MVS gives Ba2LuBiAu2Te6 in C2/m a hole mass (harmonic mean over directions) of 0.476 m_e.
mTASK gives BeCdHgTe3 in P3m1 a hole mass (harmonic mean over directions) of 0.245 m_e.
HSE06+D3 predicts that cinnabar-type HgO (under biaxial strain of +0.75% in the (10-10) plane) (remark: doubtful) has a hole mass (harmonic mean over directions) of 1.655 m_e.
LDA+U predicts that BaSnTi2O6 in Cm (remark: doubtful) has a hole mass (harmonic mean over directions) of 2.632 m_e.